Zr8Ga3Co (P422, No. 89) / LDA (remark: doubtful: it includes the strain energy of another functional's geometry) / formation energy -0.40 eV/atom
Au2SeCl2 (P-1, No. 2), Bi_Se center, 16.7% Bi doping / LDA / calculated widest gap near the Fermi level 0.207 eV / calculated gap between filled and empty levels 0.000 eV
H4CoO2Br2 (C2/m, No. 12), V_H (q = 0) center, cell size N_atoms = 27 / PBEsol / mean outward shift of the defect site's first shell of neighbours 0.036 Å / largest shift of a host atom 0.124 Å
L12 TaRh3 (Pm-3m, No. 221), Mo_Ta center, 1 out of 8 / BEEF-vdW / density of states within about 0.4 eV of the Fermi level 0.639 states/eV per atom
NbWV2S5Te3 (Pm, No. 6) / r2SCAN (remark: doubtful: it includes the strain energy of another functional's geometry) / energy of mixing from W2V2S5Te3 and Nb2V2S5Te3 in the Pm structure 0.137 meV/atom
Ag2InGaTe4 (I-42m, No. 121), V_Te (q = 0) center, vs. pure elements, 32 atoms/cell / r2SCAN / formation energy 2.22 eV
Co3NiAl3 (R3m, No. 160), (11-20) surface, 6.6 Å thick / PBEsol / net magnetic moment 0.58 μB/atom
Ag2GeS3 (Cc, No. 9), (010) surface, 6.0 Å thick / HSE06 / electron affinity 4.18 eV
Zr4I8Br3Cl (Cm, No. 8) / HSE06+D3 / energy of mixing from ZrI2Cl and ZrI2Br in the Amm2 structure 0.110 meV/atom
Ti2In5 (P4/mbm, No. 127), Mn_Ti center, 1 out of 8 / r2SCAN / spin polarisation near the Fermi level 8.76 % / largest spin moment on one atom 4.083 μB
PbSn4S5 (I4), (100) surface, 9.1 Å film / HSE06 (remark: doubtful: the cells may differ in a second way, such as a distortion that only some of them made, so their differences needn't come from the stated change) / calculated band gap 1.69 eV
WCo3Al2 (P4/mmm, No. 123), (101) surface, 10.5 Å thick / PBEsol / density of states within about 0.2 eV of the Fermi level 0.645 states/eV per atom / spin polarisation near the Fermi level 3.45 % / largest spin moment on one atom 0.810 μB
BeCdSn2As4 (I-4), (100) surface, 14.5 Å film / r2SCAN+rVV10 / ionization energy 4.93 eV
CaAu7 (Fm-3m, No. 225), Ca_Au (q = 0) center (next to 10 Au and 2 Ca), supercell size: 32 atoms, chemical potential limit: Ca-rich / PBEsol / formation energy -1.28 eV
Sc3SiC (Pm-3m, No. 221), Pb_Si center, 1 out of 8 / r2SCAN / substitution energy -0.21 eV
copper metasilicate (Pmma, No. 51) / HSE06+D3(BJ) (remark: not the ground state) / calculated gap between filled and empty levels 3.800 eV / largest spin moment on one atom 0.751 μB
Nb3WS8 (Cm, No. 8) / HSE06 / density of states within about 0.4 eV of the Fermi level 0.474 states/eV per atom
V2CoPd (P4/mmm, No. 123), (110) surface, 7.4 Å thick / WC / work function 4.13 eV
ScInZnSe3 (P2_1/m, No. 11) / HSE06 (remark: doubtful: it includes the strain energy of another functional's geometry) / formation energy -1.13 eV/atom
BaCo2Ge2 (I4/mmm) / HSE06 / calculated band gap 0.00 eV
Mg2VRh5B2 (P4/mbm, No. 127), Rh_V (q = 0) center, vs. pure elements, 40 atoms/cell / PET-OMat-S (machine-learned potential) / formation energy 1.00 eV
Pd3Au4Cu (C2/m, No. 12), V_Pd (q = 0) center (next to 8 Au and 4 Pd), vs. pure elements, 32 atoms/cell / PBEsol / formation energy 1.09 eV
CaH4SeO6 (C2/c) / vdW-DF-cx / formation energy -1.32 eV/atom; vs experiment: formation enthalpy = -407.9 kcal/mol (298 K)
W2SeTe3 (Pm, No. 6), 2D slab, 1L nanosheet / HSE06+D3(BJ) (remark: doubtful: it includes the strain energy of another functional's geometry) / formation energy -0.04 eV/atom